Sr3Fe2O4F2 in I4/mmm by PBEsol -> lowest ω$_{opt}$(Γ) (< 0 if imaginary) 45.25 cm-1